Simulation summary

At the PET-OMat-S (machine-learned potential) level, Y4PNS2 (P2/m) shows a bulk modulus of 97 GPa.